Calculations on interstitial O in amorphous In-Ga-Zn-O with an In:Ga:Zn atomic ratio of 1:3:6 (site relaxing to a peroxide at q = 0, d(O–Ga) = 1.92 Å and d(O–Zn) = 2.23 Å on the first O, d(O–Ga) = 1.92, 1.94 Å on the second) with HSE06 (relaxed in HSE06) (remark: a learned potential made the glass; not checked against measurements, and a related check on crystals missed; one site in one model) yield a transition level above valence band (0/-2) of 1.50 eV.
With r²SCAN+rVV10//rev-vdW-DF2, we obtain for SiH₂F(ads) → SiHF(ads) + H(ads) on Ni-terminated δ-Ni₂Si(100) (axes b < a < c) (remark: not checked against measurements) a reaction energy (each species adsorbed separately) of 0.41 eV.